ReLi2Br6 (P-31m)
functional: r²SCAN+rVV10
remark: not the ground state
Hill shear modulus: 8.97 GPa
E_VRH: 22.74 GPa
elastic stiffness coefficient c11: 45.87 GPa
elastic stiffness coefficient c12: 11.69 GPa
elastic stiffness coefficient c13: 4.49 GPa
elastic stiffness coefficient c33: 23.57 GPa

Ru4La2GeSb3 (P-4m2)
functional: PBEsol
Hill shear modulus: 35.29 GPa
E_VRH: 97.67 GPa
elastic stiffness coefficient c11: 187.2 GPa
elastic stiffness coefficient c12: 114.6 GPa
elastic stiffness coefficient c13: 115.4 GPa
elastic stiffness coefficient c33: 198.0 GPa

Pb2Ge3 (R3m)
functional: PET-OMat-S (machine-learned potential)
Hill shear modulus: 17.96 GPa
E_VRH: 46.77 GPa
elastic stiffness coefficient c11: 68.12 GPa
elastic stiffness coefficient c12: 26.34 GPa
elastic stiffness coefficient c13: 23.14 GPa
elastic stiffness coefficient c33: 73.70 GPa

CaLiH3 (Pm-3m)
functional: SCAN
Hill shear modulus: 56.18 GPa
E_VRH: 123.2 GPa
elastic stiffness coefficient c11: 137.0 GPa
elastic stiffness coefficient c12: 7.85 GPa
elastic stiffness coefficient c44: 51.18 GPa

Sn3SeTe2 (P-3m1)
functional: r2SCAN
Hill shear modulus: 30.36 GPa
E_VRH: 74.89 GPa
Hill-averaged Poisson ratio: 0.233
v_L (polycrystal): 3.735 km/s
transverse elastic wave velocity in the polycrystal: 2.203 km/s
Debye temperature (elastic): 232.5 K

InKI3 (R3)
functional: PET-MAD-S 1.6+D3(BJ) (machine-learned potential)
Hill shear modulus: 5.23 GPa
E_VRH: 14.03 GPa
elastic stiffness coefficient c11: 24.03 GPa
elastic stiffness coefficient c12: 13.66 GPa
elastic stiffness coefficient c13: 11.94 GPa
elastic stiffness coefficient c33: 15.50 GPa

SnPd4U (F-43m)
functional: MACE-MPA-0 (machine-learned potential)
Hill shear modulus: 32.61 GPa
E_VRH: 90.49 GPa
elastic stiffness coefficient c11: 167.0 GPa
elastic stiffness coefficient c12: 117.7 GPa
elastic stiffness coefficient c44: 39.31 GPa
Hill-averaged Poisson ratio: 0.388

Mg2ScPd3 (P4/mmm)
functional: PET-OMat-S (machine-learned potential)
Hill shear modulus: 26.06 GPa
E_VRH: 71.66 GPa
elastic stiffness coefficient c11: 107.8 GPa
elastic stiffness coefficient c12: 91.16 GPa
elastic stiffness coefficient c13: 87.86 GPa
elastic stiffness coefficient c33: 108.0 GPa

Mo2CrNbC2N2 (P-3m1)
functional: MACE-MPA-0 (machine-learned potential)
Hill shear modulus: 154.9 GPa
E_VRH: 409.2 GPa
elastic stiffness coefficient c11: 568.8 GPa
elastic stiffness coefficient c12: 245.8 GPa
elastic stiffness coefficient c13: 269.1 GPa
elastic stiffness coefficient c33: 756.5 GPa

Ag5ZrMg4 (P4/mmm)
functional: SevenNet-0 (machine-learned potential)
Hill shear modulus: 13.09 GPa
E_VRH: 36.85 GPa
elastic stiffness coefficient c11: 75.84 GPa
elastic stiffness coefficient c12: 57.67 GPa
elastic stiffness coefficient c13: 65.50 GPa
elastic stiffness coefficient c33: 70.71 GPa

Au4MnNb5 (P4/mmm)
functional: PET-OMat-S (machine-learned potential)
Hill shear modulus: 50.68 GPa
E_VRH: 138.8 GPa
elastic stiffness coefficient c11: 247.7 GPa
elastic stiffness coefficient c12: 136.4 GPa
elastic stiffness coefficient c13: 144.4 GPa
elastic stiffness coefficient c33: 251.9 GPa

AlPbMn2 (P4/mmm)
functional: MACE-MPA-0 (machine-learned potential)
remark: doubtful: it relaxed to a cell whose proportions differ from the given one's by over 8%
Hill shear modulus: 11.54 GPa
E_VRH: 32.80 GPa
elastic stiffness coefficient c11: 73.11 GPa
elastic stiffness coefficient c12: 63.22 GPa
elastic stiffness coefficient c13: 63.85 GPa
elastic stiffness coefficient c33: 103.6 GPa

HfBaAs2O8 (P-3m1)
functional: MACE-MPA-0+D3(BJ) (machine-learned potential)
Hill shear modulus: 35.81 GPa
E_VRH: 90.73 GPa
elastic stiffness coefficient c11: 144.1 GPa
elastic stiffness coefficient c12: 70.51 GPa
elastic stiffness coefficient c13: 29.50 GPa
elastic stiffness coefficient c33: 79.94 GPa

GaFeV (I4mm)
functional: PET-OMat-S (machine-learned potential)
Hill shear modulus: 66.85 GPa
E_VRH: 175.1 GPa
elastic stiffness coefficient c11: 197.8 GPa
elastic stiffness coefficient c12: 118.0 GPa
elastic stiffness coefficient c13: 136.6 GPa
elastic stiffness coefficient c33: 207.9 GPa

ZnBa3P2O (P4/mmm)
functional: SevenNet-l3i5 (machine-learned potential)
Hill shear modulus: 13.68 GPa
E_VRH: 36.64 GPa
elastic stiffness coefficient c11: 52.35 GPa
elastic stiffness coefficient c12: 22.78 GPa
elastic stiffness coefficient c13: 24.78 GPa
elastic stiffness coefficient c33: 112.9 GPa

CuAg9 (Pmmm)
functional: PET-MAD-S 1.6 (machine-learned potential)
Hill shear modulus: 29.30 GPa
E_VRH: 79.26 GPa
Hill-averaged Poisson ratio: 0.352
v_L (polycrystal): 3.554 km/s
transverse elastic wave velocity in the polycrystal: 1.697 km/s
Debye temperature (elastic): 221.5 K